Within ωB97X-D3(BJ), the reactant complex of the gas-phase ligand exchange RuF5 + GeH4 → RuHF4 + GeH3F (quartet) is found to have a r(Ge–F) for the bond made in the reaction of 2.85 Å and a Ge-F Mayer bond order (bond formed by the reaction) of 0.03.